DFT results

- the gas-phase dissociative ionization e⁻ + RuCpCl → RuCl⁺ + Cp + 2 e⁻: r2SCAN-D4//ωB97X-D3(BJ) (remark: not checked against measurements) thermochemical threshold at 0 K 12.50 eV
- ion-pair production in the gas phase (e + La(NH2)3 → La(NH2)2⁺ + NH2⁻ + e): ωB97M-V//ωB97X-D3(BJ) (remark: not checked against measurements) thermochemical threshold at 0 K 8.21 eV
- gas-phase dissociative electron attachment e⁻ + Zr(NHMe)4 → Zr(NHMe)3 + NHMe⁻: ωB97M-V//ωB97X-D3(BJ) (remark: not checked against measurements) thermochemical threshold at 0 K 3.56 eV
- gas-phase dissociative electron attachment e⁻ + CF3OCF=CF2 → CF2CFO + CF3⁻, parent molecule: perfluoro(methyl vinyl ether): CCSD(T)//ωB97X-D3(BJ) (remark: not checked against measurements) thermochemical threshold at 0 K 0.71 eV
- gas-phase dissociative electron attachment e⁻ + TiCl3(OMe) → TiCl2(OMe) + Cl⁻: ωB97M-V//ωB97X-D3(BJ) (remark: not checked against measurements; unsure, as CCSD(T) disagrees) thermochemical threshold at 0 K 0.20 eV
- gas-phase ion-pair formation e⁻ + RuCpEt(CO) → RuCp(CO)⁺ + C2H5⁻ + e⁻: B2GP-PLYP-D3(BJ)//ωB97X-D3(BJ) (remark: not checked against measurements) thermochemical threshold at 0 K 9.89 eV
- gas-phase dissociative ionization e⁻ + ScCl2(NEtMe) → ScCl2 + NEtMe⁺ (rearranged) + 2 e⁻: PBE0-D3(BJ)//ωB97X-D3(BJ) (remark: not checked against measurements) thermochemical threshold at 0 K 9.12 eV
- reaction Y(SH)2(g) + e⁻ → Y(SH)⁻(g) + SH(g): PBE0-D3(BJ)//ωB97X-D3(BJ) (remark: not checked against measurements) thermochemical threshold at 0 K 3.04 eV
- gas-phase dissociative electron attachment e⁻ + SnMe(OMe)3 → Sn(OMe)3⁻ + CH3: r2SCAN-D4//ωB97X-D3(BJ) (remark: not checked against measurements) thermochemical threshold at 0 K -0.43 eV
- gas-phase dissociative ionization e⁻ + AsH(iPr) → AsH + iPr⁺ + 2 e⁻: PBE0-D3(BJ)//ωB97X-D3(BJ) (remark: not checked against measurements) thermochemical threshold at 0 K 9.62 eV
- gas-phase reaction e + COS → CO + S⁺ + 2e: CCSD(T)//ωB97X-D3(BJ) (remark: not checked against measurements) thermochemical threshold at 0 K 13.31 eV
- the gas-phase ion-pair formation e⁻ + SiMe3(OMe) → SiMe3⁺ + OCH3⁻ + e⁻: CCSD(T)//ωB97X-D3(BJ) (remark: not checked against measurements) thermochemical threshold at 0 K 9.82 eV